Simulation summary

PBEsol predicts that the (001) surface plane of Mg4LaIr2 (No. 136) (10.0 Å film) has a work function of 3.67 eV. r2SCAN gives a neutral Sr interstitial in SrGa6 (P4/mmm) (28-atom cell) a D(E) averaged from about 0.4 eV below to about 0.4 eV above EF of 0.259 states/eV per atom. HSE06 predicts that a (010) film of Ag2SnSe3 (about 13 Å thick ({110} on the underlying cubic axes), with S for the outermost Se) has a calculated smallest valence-to-conduction band gap at the same k-point of 0.363 eV. PBEsol gives a neutral Cu interstitial in PtPbAsO6 (P312) (27-atom cell, from the pure elements) a ΔEf of 0.10 eV. r²SCAN+SOC gives the (100) surface plane of Fr2NbSeBr5 (No. 107) (3.8 Å film) (remark: doubtful: it includes the strain energy of another functional's geometry) a surface energy γ of 0.12 J m-2. r2SCAN predicts that Ni2Zr2Ge3 (Cmcm) has a unit-cell parameter a of 3.946 Å, a cell parameter along the b axis of 17.03 Å, a c of 6.555 Å, a ρ of 7.807 g/cc, a nearest-neighbor distance averaged over all atoms of 2.463 Å and a shortest nearest-neighbor distance of 2.313 Å. r2SCAN gives substitutional lead on the platinum site in Pt2Sn3 (No. 194) (6.25% Pb) a D(E) averaged from about 0.4 eV below to about 0.4 eV above EF of 0.319 states/eV per atom. PET-MAD-S 1.6 (machine-learned potential) predicts that the neutral rhodium vacancy in SrCa3Rh (No. 2) (30-atom cell, from the pure elements) has a ΔEf of 1.33 eV. r2SCAN predicts that Ru5Ni5IrCo (No. 44) has an average distance d_avg from Ni to the 12 nearest atoms of 2.586 Å. r²SCAN+rVV10 gives the neutral iodine vacancy (site 1 of 6) in InAlI4 (No. 11) (24-atom cell) a total magnetic moment per cell of 1 μ_B and a maximum spin magnetic moment on a single atom of 0.223 μ_B. optB88-vdW predicts that the (0001) surface of TaNi3 (R-3m) (12.8 Å film) has a D(E) averaged from about 0.2 eV below to about 0.2 eV above EF of 0.434 states/eV per atom. BEEF-vdW predicts that cubic Cs2NaAlF6 (Fm-3m) (remark: doubtful: it includes the strain energy of another functional's geometry) has an E_f of -3.26 eV atom⁻¹. r2SCAN predicts that the (001) surface plane of LiO2 (No. 205) (9.6 Å film) has an electron affinity χ of 4.71 eV. HISS predicts that a two-dimensional structure of TeSe2 (No. 166) (2 layers) has an E_vac − E_VBM of 5.97 eV. r2SCAN predicts that substitutional gold on the aluminum site in Cr3Si-type Nb3Al (1 in 8) has a D(E) averaged from about 0.4 eV below to about 0.4 eV above EF of 1.133 states/eV per atom. HSE06 predicts that a neutral sodium interstitial in O3-NaTiS2 (28-atom cell) has a D(E) averaged from about 0.4 eV below to about 0.4 eV above EF of 0.293 states/eV per atom.